First-principles data

Ti3Cu4Ga4 (Immm, #71), spin-orbit: if heavy | r2SCAN | r2SCAN electron-phonon resistivity at 300 K in the lowest-resistivity direction, including any SOC correction: 29.94 μΩ·cm | ρ_max/ρ_min over directions (r2SCAN, SOC-corrected where applicable): 1.57 | ρph(77 K) from Ziman's formula (r2SCAN, with any SOC correction): 6.44 μΩ·cm | temperature coefficient of the phonon-limited resistivity at 300 K (r2SCAN, with any spin-orbit correction): 0.358 % per K | Drude relaxation time at 300 K: 16.2 fs | r2SCAN plasma frequency: 2.84 eV
CaY2O2 (I4/mmm, #139) | r2SCAN | r2SCAN electron-phonon resistivity at 300 K in the lowest-resistivity direction, including any SOC correction: 11.71 μΩ·cm
CaLaCu4 (Imm2, #44), spin-orbit: if heavy | r2SCAN | r2SCAN electron-phonon resistivity at 300 K in the lowest-resistivity direction, including any SOC correction: 23.74 μΩ·cm | ρ_max/ρ_min over directions (r2SCAN, SOC-corrected where applicable): 1.98 | ρph(77 K) from Ziman's formula (r2SCAN, with any SOC correction): 6.78 μΩ·cm | temperature coefficient of the phonon-limited resistivity at 300 K (r2SCAN, with any spin-orbit correction): 0.346 % per K | τ_Drude (300 K, r2SCAN, SOC-corrected where applicable): 9.3 fs | r2SCAN plasma energy including any spin-orbit correction: 3.96 eV
ZrTi2O (Cmmm, #65) | r2SCAN | r2SCAN electron-phonon resistivity at 300 K in the lowest-resistivity direction, including any SOC correction: 20.73 μΩ·cm
V3Mo3Si2 (R32, #155) | r2SCAN | r2SCAN electron-phonon resistivity at 300 K in the lowest-resistivity direction, including any SOC correction: 37.92 μΩ·cm
LaNiC2 (Amm2) | r2SCAN | r2SCAN electron-phonon resistivity at 300 K in the lowest-resistivity direction, including any SOC correction: 59.50 μΩ·cm
Zr4CuGa (I422) | r2SCAN | r2SCAN electron-phonon resistivity at 300 K in the lowest-resistivity direction, including any SOC correction: 74.23 μΩ·cm
Zr2MoIn (P4/mmm, #123) | r2SCAN | r2SCAN electron-phonon resistivity at 300 K in the lowest-resistivity direction, including any SOC correction: 29.98 μΩ·cm
In2AsSe (P4/mmm, #123) | r2SCAN | r2SCAN electron-phonon resistivity at 300 K in the lowest-resistivity direction, including any SOC correction: 13.27 μΩ·cm
ZrGe (zirconium monogermanide) (Pnma, #62) | r2SCAN | r2SCAN electron-phonon resistivity at 300 K in the lowest-resistivity direction, including any SOC correction: 25.02 μΩ·cm
Y5Zr3N8 (R-3m, #166) | r2SCAN | r2SCAN electron-phonon resistivity at 300 K in the lowest-resistivity direction, including any SOC correction: 14.77 μΩ·cm | ρph(300 K) × density: 95.8 μΩ cm g/cm³
Sc5Ti3N8 (R-3m) | r2SCAN | r2SCAN electron-phonon resistivity at 300 K in the lowest-resistivity direction, including any SOC correction: 15.57 μΩ·cm | ρph(300 K) × density: 75.3 μΩ cm g/cm³
CaY2S3 (P-3m1) | r2SCAN | r2SCAN electron-phonon resistivity at 300 K in the lowest-resistivity direction, including any SOC correction: 36.56 μΩ·cm
YMgAl (P-62m) | r2SCAN | r2SCAN electron-phonon resistivity at 300 K in the lowest-resistivity direction, including any SOC correction: 20.62 μΩ·cm
MoCrAl2B2 (Amm2, #38) | r2SCAN | r2SCAN electron-phonon resistivity at 300 K in the lowest-resistivity direction, including any SOC correction: 18.15 μΩ·cm
TiVC2 (R-3m, #166) | r2SCAN | r2SCAN electron-phonon resistivity at 300 K in the lowest-resistivity direction, including any SOC correction: 24.69 μΩ·cm
Ti3MoAl2 (P-3m1, #164) | r2SCAN | r2SCAN electron-phonon resistivity at 300 K in the lowest-resistivity direction, including any SOC correction: 57.32 μΩ·cm
Ti5Ge3 (P6_3/mcm, #193) | r2SCAN | r2SCAN electron-phonon resistivity at 300 K in the lowest-resistivity direction, including any SOC correction: 36.64 μΩ·cm
YRhGa3Ge (Cmcm), spin-orbit: if heavy | r2SCAN | r2SCAN electron-phonon resistivity at 300 K in the lowest-resistivity direction, including any SOC correction: 19.07 μΩ·cm | ρ_max/ρ_min over directions (r2SCAN, SOC-corrected where applicable): 1.96 | ρph(77 K) from Ziman's formula (r2SCAN, with any SOC correction): 5.25 μΩ·cm | temperature coefficient of the phonon-limited resistivity at 300 K (r2SCAN, with any spin-orbit correction): 0.350 % per K | τ_Drude (300 K, r2SCAN, SOC-corrected where applicable): 9.1 fs | r2SCAN plasma frequency: 4.41 eV
LaMg4Pd (Pmma) | r2SCAN | r2SCAN electron-phonon resistivity at 300 K in the lowest-resistivity direction, including any SOC correction: 38.54 μΩ·cm
ScTi2N2 (C2/m, #12), spin-orbit: if heavy | r2SCAN | r2SCAN electron-phonon resistivity at 300 K in the lowest-resistivity direction, including any SOC correction: 32.72 μΩ·cm | ρ_max/ρ_min over directions (r2SCAN, SOC-corrected where applicable): 1.56 | ρph(77 K) from Ziman's formula (r2SCAN, with any SOC correction): 2.18 μΩ·cm | temperature coefficient of the phonon-limited resistivity at 300 K (r2SCAN, with any spin-orbit correction): 0.468 % per K | Drude relaxation time at 300 K: 19.5 fs | r2SCAN plasma frequency: 2.55 eV
perovskite CaNbO3 | r2SCAN | r2SCAN electron-phonon resistivity at 300 K in the lowest-resistivity direction, including any SOC correction: 20.77 μΩ·cm
CaGaN (P4/nmm) | r2SCAN | r2SCAN electron-phonon resistivity at 300 K in the lowest-resistivity direction, including any SOC correction: 9.93 μΩ·cm
LaIn4 (Cmmm), spin-orbit: if heavy | r2SCAN | r2SCAN electron-phonon resistivity at 300 K in the lowest-resistivity direction, including any SOC correction: 27.47 μΩ·cm | ρ_max/ρ_min over directions (r2SCAN, SOC-corrected where applicable): 1.45 | ρph(77 K) from Ziman's formula (r2SCAN, with any SOC correction): 7.73 μΩ·cm | temperature coefficient of the phonon-limited resistivity at 300 K (r2SCAN, with any spin-orbit correction): 0.340 % per K | Drude relaxation time at 300 K: 7.08 fs | r2SCAN plasma frequency: 4.48 eV
ScZr5N6 (C2/m, #12) | r2SCAN | r2SCAN electron-phonon resistivity at 300 K in the lowest-resistivity direction, including any SOC correction: 15.98 μΩ·cm
B1 yttrium monoselenide | r2SCAN | r2SCAN electron-phonon resistivity at 300 K in the lowest-resistivity direction, including any SOC correction: 37.09 μΩ·cm
Y3NiGe3 (C2/m, #12) | r2SCAN | r2SCAN electron-phonon resistivity at 300 K in the lowest-resistivity direction, including any SOC correction: 73.62 μΩ·cm
TiNb5 (Cmmm, #65) | r2SCAN | r2SCAN electron-phonon resistivity at 300 K in the lowest-resistivity direction, including any SOC correction: 32.11 μΩ·cm
Sr3ZnAl4 (P6_3mc, #186), spin-orbit: if heavy | r2SCAN | r2SCAN electron-phonon resistivity at 300 K in the lowest-resistivity direction, including any SOC correction: 37.97 μΩ·cm | ρ_max/ρ_min over directions (r2SCAN, SOC-corrected where applicable): 1.50 | ρph(77 K) from Ziman's formula (r2SCAN, with any SOC correction): 6.61 μΩ·cm | temperature coefficient of the phonon-limited resistivity at 300 K (r2SCAN, with any spin-orbit correction): 0.365 % per K | τ_Drude (300 K, r2SCAN, SOC-corrected where applicable): 11.4 fs | r2SCAN plasma energy including any spin-orbit correction: 3.18 eV
FeB-type zirconium monosilicide | r2SCAN | r2SCAN electron-phonon resistivity at 300 K in the lowest-resistivity direction, including any SOC correction: 19.03 μΩ·cm
CdIn5S8 (F-43m) | r2SCAN | r2SCAN electron-phonon resistivity at 300 K in the lowest-resistivity direction, including any SOC correction: 154.03 μΩ·cm
MoAlB MAB phase (Cmcm, #63) | r2SCAN | r2SCAN electron-phonon resistivity at 300 K in the lowest-resistivity direction, including any SOC correction: 12.09 μΩ·cm